Task: estimate the PBEsol result for CaCo2As2 (I4/mmm).
Answer: mean current spin polarization ⟨P⟩ (e-ph scattering only) -6 %, largest phonon-limited transport spin polarisation along any direction 12 %, magnitude of the mean phonon-limited current spin polarization 6 % and phonon-limited electrical resistivity at room temperature in the lowest-resistivity direction 17.04 μΩ-cm

Task: estimate the PBEsol result for AlCo2 (P-3m1).
Answer: mean current spin polarization ⟨P⟩ (e-ph scattering only) 85 %, largest phonon-limited transport spin polarisation along any direction 89 %, magnitude of the mean phonon-limited current spin polarization 85 % and phonon-limited electrical resistivity at room temperature in the lowest-resistivity direction 13.52 μΩ-cm